DFT results

Within DFT-PBE, Ni2ZnCu (Fm-3m) is found to have a calculated band gap of 0.00 eV. Within DFT-PBE, Sr2ZrSnO6 (P4/mbm) is found to have a calculated band gap of 2.66 eV. Within DFT (r2SCAN), MoSeTe (P-3m1) (-2.4% biaxial strain in the (0001) plane) is found to have a calculated band gap of 0.53 eV. Within DFT-PBE, Li2GaAlO4 (C2/m) is found to have a calculated band gap of 4.60 eV. LaLuF6 (P2/m) was studied in hybrid DFT (HSE06), where its calculated band gap equals 9.16 eV. Within DFT-PBE, AgAl (Cmmm) is found to have a calculated band gap of 0.00 eV. Within optB88-vdW, Mo2SeTe3 (P21/m) is found to have a calculated band gap of 0.00 eV. LiZnC12 (P6/mmm) (+1.6% biaxial strain in the (11-20) plane) was studied in DFT (r2SCAN), where its calculated band gap equals 0.00 eV. HfTiVN3 (P3m1) (-0.8% biaxial strain in the (10-10) plane) was studied in AM05, where its calculated band gap equals 0.00 eV. Pt6SnSi2 (P-62m) was studied in DFT-PBEsol, where its calculated band gap equals 0.00 eV. Ba3SrNb2O9 (P-3m1) (+2.25% shear strain between [1-100] and [11-20]) was studied in HSE06@PBE, where its calculated band gap equals 4.84 eV. SnSi5C6 (P3m1) (-0.8% biaxial strain in the (0001) plane) was studied in DFT-PBE, where its calculated band gap equals 0.69 eV.